Computed values

According to GGA-PBEsol, TaNbP₂ (tantalum niobium phosphide) (Pc) (Pc-ordered, unlike-pair fraction 38%) has a lattice parameter along the a axis of 4.691 Å, a unit cell dimension b of 9.376 Å, a c-axis length of 6.105 Å, a crystal density of 8.997 g cm⁻³, an average distance from each atom to its closest neighbor of 2.513 Å and a ∠(a, c) of the conventional cell of 112.6 degrees.
At the r²SCAN level, KYSn2O6 (Amm2) (at 5 GPa) shows a lattice parameter along the a axis of 8.027 Å, a unit cell dimension b of 5.618 Å, a c-axis length of 5.693 Å, a crystal density of 5.969 g cm⁻³, an average distance from each atom to its closest neighbor of 2.117 Å and a smallest first-neighbour distance of yttrium of 2.341 Å.
At the PBE+U level, intermetallic Gd₂HfCu₉ (R-3m) shows a lattice parameter along the a axis of 6.012 Å and a c-axis length of 18.82 Å.
Experiment gives unstrained MgF2 (sellaite, P42/mnm) a density of 3.1 g/cm³. Experiment gives unstrained MgF2 (tetragonal, P42/mnm) a = 4.621 Å. At the GGA-PBE level, sellaite (magnesium difluoride) (ε_biax = -1% in the (001) plane) shows a lattice parameter along the a axis of 4.637 Å, a c-axis length of 3.104 Å, a crystal density of 3.100 g cm⁻³, an average distance from each atom to its closest neighbor of 1.990 Å, a smallest first-neighbour distance of magnesium of 1.990 Å and a maximum distance from Mg to its first-shell neighbors of 2.017 Å.
Experiment gives unstrained MgS (cubic, Fm-3m) a density of 2.68 g/cm³ (theoretical density). At the GGA-PBEsol level, magnesium monosulfide (MgS) (P6₃mc) (ε_biax = +1% in the (0001) plane) shows a lattice parameter along the a axis of 4.043 Å, a c-axis length of 25.79 Å, a crystal density of 2.051 g cm⁻³, an average distance from each atom to its closest neighbor of 2.452 Å, a smallest first-neighbour distance of magnesium of 2.445 Å and a maximum distance from Mg to its first-shell neighbors of 2.460 Å.
Measurements on Sb2Te3 (R-3m) find a = 4.25, c = 30.3 Å (tetradymite, 298 K) and a density of 6.5 g/cm³ (300 K). According to PBE+D3(BJ), Sb2Te3 (R-3m) has a lattice parameter along the a axis of 4.275 Å, a c-axis length of 29.84 Å, a crystal density of 6.605 g cm⁻³, an average distance from each atom to its closest neighbor of 3.034 Å, a smallest first-neighbour distance of antimony of 3.005 Å and a maximum distance from Sb to its first-shell neighbors of 3.152 Å.
According to rev-vdW-DF2, GeSn₂C₂ (Imm2) (under 0.5 GPa pressure) has a lattice parameter along the a axis of 2.984 Å, a unit cell dimension b of 3.000 Å, a c-axis length of 38.91 Å, a crystal density of 6.371 g cm⁻³, an average distance from each atom to its closest neighbor of 2.128 Å and a smallest first-neighbour distance of carbon of 1.698 Å.
According to GGA-PBEsol, GaAlAsSb (P3m1) (under 0.5 GPa pressure) has a lattice parameter along the a axis of 4.147 Å, a c-axis length of 6.844 Å, a crystal density of 4.780 g cm⁻³, an average distance from each atom to its closest neighbor of 2.503 Å, a smallest first-neighbour distance of arsenic of 2.459 Å and a maximum distance from As to its first-shell neighbors of 2.505 Å.
At the rev-vdW-DF2 level, WReS₄ (tungsten rhenium sulfide) (P-6m2) shows a lattice parameter along the a axis of 3.181 Å, a c-axis length of 12.21 Å, a crystal density of 7.735 g cm⁻³, an average distance from each atom to its closest neighbor of 2.411 Å, a smallest first-neighbour distance of rhenium of 2.402 Å and a maximum distance from Re to its first-shell neighbors of 2.402 Å.
At the GGA-PBEsol level, a sheet of HfTi₂Se₆ (hafnium titanium selenide) shows a lattice parameter along the a axis of 6.152 Å, an average distance from each atom to its closest neighbor of 2.561 Å, a z_max − z_min of the atomic positions of 3.123 Å, a smallest first-neighbour distance of hafnium of 2.630 Å and a maximum distance from Hf to its first-shell neighbors of 2.630 Å.
At the GGA-PBE level, La₄N₂O₃ (P-6m2) (under 1.5 GPa pressure) shows a lattice parameter along the a axis of 7.290 Å, a c-axis length of 3.549 Å, a crystal density of 6.423 g cm⁻³, an average distance from each atom to its closest neighbor of 2.441 Å, a smallest first-neighbour distance of nitrogen of 2.698 Å and a maximum distance from N to its first-shell neighbors of 2.808 Å.
At the PBE+U level, Co₃VAlO₆ (cobalt vanadium aluminum oxide) (Cm) shows a lattice parameter along the a axis of 5.466 Å, a unit cell dimension b of 3.295 Å, a c-axis length of 14.09 Å and a ∠(a, c) of the conventional cell of 97.00 degrees.
At the GGA-PBEsol level, SnGe₂SiO₈ (Cmm2) shows a lattice parameter along the a axis of 6.243 Å, a unit cell dimension b of 6.354 Å, a c-axis length of 5.851 Å, a crystal density of 6.011 g cm⁻³ and an average distance from each atom to its closest neighbor of 1.851 Å.
According to GGA-PBE, Cu₂In₂Se₃S (C2) (uniaxial strain ∥ [010]: +1.6%) has a lattice parameter along the a axis of 12.92 Å, a unit cell dimension b of 5.877 Å, a c-axis length of 5.754 Å, a crystal density of 5.308 g cm⁻³, an average distance from each atom to its closest neighbor of 2.419 Å and a smallest first-neighbour distance of copper of 2.292 Å.
According to PBE+U, Ba₅NiSn₃O₁₂ (barium nickel tin oxide) (P31m) has a lattice parameter along the a axis of 10.60 Å and a c-axis length of 3.650 Å.
According to r²SCAN, Mg₂ZnO₃ (magnesium zinc oxide) (P-3m1) (ε_biax = -1.2% in the (0001) plane) has a lattice parameter along the a axis of 2.956 Å, a c-axis length of 14.70 Å, a crystal density of 4.838 g cm⁻³, an average distance from each atom to its closest neighbor of 2.092 Å, a smallest first-neighbour distance of oxygen of 2.081 Å and a maximum distance from O to its first-shell neighbors of 2.125 Å.